TaPt (space group Cmcm) by WC (remark: doubtful: it includes the strain energy of another functional's geometry) -> total energy with respect to the P4/mmm structure 100.1 meV per atom
Ni2CuAl (space group Fm-3m) by HSE06 (remark: doubtful: it includes the strain energy of another functional's geometry) -> total energy with respect to the P4/mmm structure 16.95 meV per atom